Computed values

Si3≡C• dangling bond near the SiO2/4H-SiC polar-face interfaces, model 4, 0.8 Å into the 4H-SiC from interface 2, the C face, (000-1), of 4H-SiC against SiO2, total charge 0, reaction: C• + H2 → C-H + H by HSE06 (remark: one path at one site in one model; the products have a lower arrangement; this method missed its lab check) => energy of the final state relative to the neutral dangling bond alone and H2 in the gas 0.60 eV
dangling bond of O3≡Si• type near the SiO2/Si0.75Ge0.25(001) interface (Si0.75Ge0.25 strained to Si), 3.6 Å into the amorphous SiO2 from interface 2, total charge 0, reaction: Si• + H2 → Si-H + H by RPBE (remark: one path at one site in one model; the products have a lower arrangement; the same calculation in HSE06 missed its lab check) => energy of the final state relative to the neutral dangling bond alone and H2 in the gas 0.65 eV
threefold-coordinated Ga with a dangling bond, bonded to two Sb and one O, near the interface of Al2O3 on the Ga-terminated GaSb(001) surface, 0.2 Å into the GaSb from interface 1, the upper cation-terminated (001) face of GaSb against Al2O3, total charge 0, reaction: Ga• + H2 → Ga-H + H by RPBE (remark: one path at one site in one model; the released atom ends up bonded, not free; the products have a lower arrangement; not checked against measurements) => energy of the final state relative to the neutral dangling bond alone and H2 in the gas 1.31 eV
a Si dangling bond (backed by two Si and one Ge) near the interface of HfO2/SiO2 on Si0.5Ge0.5(001) strained to Si, 0.6 Å into the Si0.5Ge0.5 from interface 4, the lower (001) face of Si0.5Ge0.5 against SiO2, total charge 0, reaction: Si• + H2 → Si-H + H by LC-ωPBE (remark: one path at one site in one model; the released atom ends up bonded, not free; the products have a lower arrangement; the same calculation in HSE06 missed its lab check) => energy of the final state relative to the neutral dangling bond alone and H2 in the gas 0.64 eV
an N dangling bond (backed by two Si) near the interface of Si3N4 on the polar faces of Al0.25Ga0.75N, 5.5 Å into the amorphous Si3N4 from interface 1, the metal face, (0001), of Al0.25Ga0.75N against Si3N4, total charge 0, reaction: N• + H2 → N-H + H by LC-ωPBE (remark: one path at one site in one model; an end point may not be fully relaxed; the path dips below its end; not checked against measurements) => energy of the final state relative to the neutral dangling bond alone and H2 in the gas -0.05 eV
carbon dangling bond back-bonded to three silicon atoms near the interface of Al2O3 with the (0001) face of 4H-SiC, 0.9 Å into the 4H-SiC from interface 2, the C face, (000-1), of 4H-SiC against Al2O3, total charge 0, reaction: C• + H2 → C-H + H by LC-ωPBE (remark: one path at one site in one model; the released atom ends up bonded, not free; the products have a lower arrangement; the same calculation in HSE06 missed its lab check) => energy of the final state relative to the neutral dangling bond alone and H2 in the gas 0.63 eV
Ga3≡N• dangling bond near the Si3N4/GaN(1-100) interface, 1.0 Å into the GaN from interface 2, total charge 0, reaction: N• + H2 → N-H + H by HISS (remark: one path at one site in one model; not checked against measurements) => energy of the final state relative to the neutral dangling bond alone and H2 in the gas -0.09 eV, reaction energy from separated reactants to separated products -0.22 eV
a Ge dangling bond (backed by two O and one Ge) near the interface of GeO2 on Ge(001) (model 2), 1.1 Å into the amorphous GeO2 from interface 1, total charge 0, reaction: Ge• + H2 → Ge-H + H by HSE06 (remark: one path at one site in one model; the products have a lower arrangement; not checked against measurements) => energy of the final state relative to the neutral dangling bond alone and H2 in the gas 1.38 eV
dangling bond of N3≡Ga• type near the Al0.25Ga0.75N(0001)/Al2O3 interface, 0.9 Å into the Al0.25Ga0.75N from interface 1, the Ga face, (0001), of Al0.25Ga0.75N against Al2O3, total charge 0, reaction: Ga• + H2 → Ga-H + H by HISS (remark: one path at one site in one model; the end was held apart, and is no minimum; not checked against measurements) => energy of the final state relative to the neutral dangling bond alone and H2 in the gas 1.42 eV
O_3≡Si• defect near the SiO2/Si(001) interface (model 2), 2.6 Å into the amorphous SiO2 from interface 1, total charge 0, reaction: Si• + H2 → Si-H + H by r2SCAN (remark: one path at one site in one model; the products have a lower arrangement; the same calculation in HSE06 missed its lab check) => energy of the final state relative to the neutral dangling bond alone and H2 in the gas 0.43 eV
Ga3≡N• dangling bond near the Al2O3/GaN(0001) interface, 1.1 Å into the GaN from interface 2, the N face, (000-1), of GaN against Al2O3, total charge 0, reaction: N• + H2 → N-H + H by HISS (remark: one path at one site in one model; the released atom ends up bonded, not free; not checked against measurements) => energy of the final state relative to the neutral dangling bond alone and H2 in the gas -0.11 eV, reaction energy from separated reactants to separated products -0.34 eV
Ga3≡N• dangling bond near the SiO2/GaN(1-100) interface, 0.8 Å into the GaN from interface 1, total charge 0, reaction: N• + H2 → N-H + H by RPBE (remark: one path at one site in one model; the products have a lower arrangement; not checked against measurements) => energy of the final state relative to the neutral dangling bond alone and H2 in the gas 0.28 eV